DFT results

YScW2N6 [C2/c] by r2SCAN meta-GGA => shortest W–N bond length 1.78 Å, shortest Sc–N bond length 2.18 Å, shortest Y–N bond length 2.27 Å